Calculated properties

## PbF₂ (110) on PbF₄ (001)
r2SCAN+rVV10 results
work of separation W_sep: 0.238 J/m²
d_min (film–substrate): 2.67 Å
interface dipole barrier: -2.02 eV

## In (001) on CdO (100)
r2SCAN+rVV10 results
d_min (film–substrate): 2.39 Å
interface dipole barrier: 0.394 eV

## P63/mmc CuAlO2(11-20) on R-3 CaPdF6(01-12)
r2SCAN+rVV10 results
work of separation W_sep: 1.88 J/m²
d_min (film–substrate): 1.76 Å
interface dipole barrier: -2.40 eV

## HgₓZn₁₋ₓTe (x = 0.0625)/MgSe₁₋ₓTeₓ (x = 0.25) on a (001) Zn₀.₅₆₂₅Cd₀.₄₃₇₅Te substrate
HSE06+SOC results
barrier height for electrons going from Hg₀.₀₆₂₅Zn₀.₉₃₇₅Te to MgSe₀.₇₅Te₀.₂₅: 0.0951 eV
barrier height for holes going from Hg₀.₀₆₂₅Zn₀.₉₃₇₅Te to MgSe₀.₇₅Te₀.₂₅: 1.09 eV
calculated band gap of Hg₀.₀₆₂₅Zn₀.₉₃₇₅Te: 1.58 eV
calculated band gap of MgSe₀.₇₅Te₀.₂₅: 2.76 eV

## MnTi₃N₄ (I4/mmm)
r2SCAN meta-GGA results
volume per atom: 9.5 Å^3/atom

## Hf₆Al₂O (Fm3̄m)
r2SCAN meta-GGA results
formation energy from the elements: -0.80 eV atom⁻¹

## Fm-3m Ag(111) on P42/mnm SnO2(101), fit 3
r2SCAN+rVV10 results
d_min (film–substrate): 2.28 Å
interface dipole barrier: -1.24 eV

## vertical BiTeBr/GaS heterostructure of monolayers
r2SCAN+rVV10 results
interlayer binding energy: 10.8 meV/Å^2
interlayer separation: 3.44 Å
interfacial dipole step ΔV: 0.00592 eV

## KBr (100)/LaBr₃ (112̄0)
r2SCAN+rVV10 with HSE06 band edges results
barrier height for holes going from KBr to LaBr₃: 1.23 eV
barrier height for electrons going from LaBr₃ to KBr: 2.34 eV

## Rb₂Se (110) on Cu₃TaS₄ (110)
r2SCAN+rVV10 results
work of separation W_sep: 1.16 J/m²
d_min (film–substrate): 2.30 Å
interface dipole barrier: -1.15 eV

## vertical MoₓW₁₋ₓSe₂ (x = 0.75)/PtTeSe heterostructure of monolayers
r2SCAN+rVV10 with HSE06 band edges results
barrier height for electrons going from PtTeSe to Mo₀.₇₅W₀.₂₅Se₂: 0.725 eV

## Ta3N (Fddd)
r2SCAN meta-GGA results
D_calc: 15.74 g/cm3
energy relative to competing phases: 51 meV/atom
atomization energy per atom: 7.89 eV atom⁻¹
total density of states (TDOS) at E_F: 0.41 per eV per atom

## ThN (100)/CaS (100) interface
r2SCAN+rVV10 with HSE06 band edges results
remark: this method failed a lab check: a barrier's change between two metals on one substrate
n-type Schottky barrier height: 0.135 eV
p-type Schottky barrier height: 3.26 eV

## KBr (110)/GaP (110)
r2SCAN+rVV10 with HSE06 band edges results
barrier height for holes going from KBr to GaP: -2.93 eV
barrier height for electrons going from GaP to KBr: 0.374 eV

## NaCl (100)/SrS₂ (001)
r2SCAN+rVV10 with HSE06 band edges results
barrier height for holes going from NaCl to SrS₂: -2.33 eV
barrier height for electrons going from SrS₂ to NaCl: 1.98 eV

## ZnₓCd₁₋ₓSe (x = 0.25)/Hg₀.₁₈₇₅Cd₀.₁₂₅Mg₀.₆₈₇₅Se on a (001) InP substrate
HSE06+SOC results
barrier height for electrons going from Zn₀.₂₅Cd₀.₇₅Se to Hg₀.₁₈₇₅Cd₀.₁₂₅Mg₀.₆₈₇₅Se: 0.339 eV
barrier height for holes going from Zn₀.₂₅Cd₀.₇₅Se to Hg₀.₁₈₇₅Cd₀.₁₂₅Mg₀.₆₈₇₅Se: 0.381 eV
calculated band gap of Zn₀.₂₅Cd₀.₇₅Se: 1.51 eV
calculated band gap of Hg₀.₁₈₇₅Cd₀.₁₂₅Mg₀.₆₈₇₅Se: 2.23 eV

## BaS (100) on Ca₄P₂O (001)
r2SCAN+rVV10 results
work of separation W_sep: 1.24 J/m²
d_min (film–substrate): 2.79 Å
interface dipole barrier: -0.391 eV

## V₂B₃ (Cmcm), partner: Cu(001), face: (0 1 0)
r2SCAN+rVV10 results
W_ad on Cu(001) (r²SCAN+rVV10): 3.40 J/m²
r2SCAN+rVV10 wetting ratio with Cu(001): 0.83
r2SCAN+rVV10 interfacial energy with Cu(001): 2.71 J/m²

## GaN covered by amorphous Si₀.₇Y₀.₃O₁.₈₅
r2SCAN meta-GGA results
remark: a learned potential made the glass
volumetric mass density of the gate dielectric: 3.13 g/cm3
ε_∞ of the gate dielectric: 2.60

## Si0.84375Ge0.15625/Ge on Si0.75Ge0.25(001)
HSE06+SOC results
barrier height for electrons going from Si₀.₈₄₃₇₅Ge₀.₁₅₆₂₅ to Ge: 0.420 eV
barrier height for holes going from Si₀.₈₄₃₇₅Ge₀.₁₅₆₂₅ to Ge: -0.846 eV
calculated band gap of Si₀.₈₄₃₇₅Ge₀.₁₅₆₂₅: 1.01 eV
calculated band gap of Ge: 0.583 eV

## Mg₂Zn₂InNS₄ (Pca2₁)
HSE06 hybrid DFT results
n-type Fermi surface complexity factor N_v*K* from HSE06: 1
HSE06 electron effective mass along the lightest direction: 0.26 m0
m_e* (HSE06, heaviest direction): 1.35 m0
min[E_CB2(k) − E_CB1(k)] for k near the CBM (HSE06): 1.74 eV
assured electron complexity factor (HSE06): 1
assured electron density-of-states effective mass (HSE06): 0.40 m0

## YMg (110) on cubic ZnS (110)
r2SCAN+rVV10 results
remark: this method failed a lab check: work of separation
work of separation W_sep: 2.02 J/m²

## Pm-3m BaSnO3(110) on Fm-3m ZrO2(110)
r2SCAN+rVV10 results
work of separation W_sep: 1.80 J/m²
d_min (film–substrate): 2.01 Å
interface dipole barrier: 0.621 eV

## NbC (100) on AuSn (101̄1)
r2SCAN+rVV10 results
d_min (film–substrate): 2.15 Å